DFT results

| compound | space group | system | theory | remark | surface formation energy [J/m2] |
|---|---|---|---|---|---|
| Nd2ZrVO6 | P21/c | (010) surface | DFT (r2SCAN) | - | 1.41 |
| (001)-oriented NaLiHgGe surface | P1̄, #2 | - | r2SCAN+rVV10 | - | 0.44 |
| (001)-oriented TaCo₆Ni surface | P4/mmm, #123 | - | DFT (r2SCAN) | - | 2.50 |
| (110)-oriented dicalcium hexaborate surface | P4bm, #100 | - | DFT (r2SCAN) | - | 0.78 |
| (110)-oriented Sc₂Cr₃S₁₂ surface | C2/m, #12 | - | DFT (r2SCAN) | may be polar | 0.42 |
| (210)-oriented Ba₅Bi₂O₂ surface | P4/mmm, #123 | - | r2SCAN+rVV10 | - | 0.61 |
| (111)-oriented V₂TcCo₃Si₂ surface | Pn3̄m, #224 | - | DFT (r2SCAN) | - | 2.82 |
| (001)-oriented monoclinic copper germanium sulfide surface | - | - | DFT (r2SCAN) | may be polar | 0.40 |
| (101)-oriented Mn₂CuAl₃ surface | C2/m, #12 | - | DFT (r2SCAN) | - | 1.61 |
| (0001)-oriented Ti₃Mn₂Si₃ surface | P6₃/mcm, #193 | - | DFT (r2SCAN) | - | 2.05 |
| (001)-oriented Ti₅Mn₈ surface | Cm, #8 | - | DFT (r2SCAN) | - | 2.28 |
| (001)-oriented Ti₄ZnN₂ surface | Cmcm, #63 | - | DFT (r2SCAN) | - | 2.28 |
| (101)-oriented Fr₃KPt₂BiSb₃ surface | P2₁/m, #11 | - | r2SCAN+rVV10 | - | 0.26 |
| (011̄5)-oriented Ag₂BiIO₆ surface | R3̄, #148 | - | r2SCAN+rVV10 | may be polar | 0.87 |
| (110)-oriented cubic barium zirconate surface | - | - | DFT (r2SCAN) | - | 1.35 |
| (110)-oriented perovskite CaMoO₃ surface | - | - | DFT (r2SCAN) | - | 1.42 |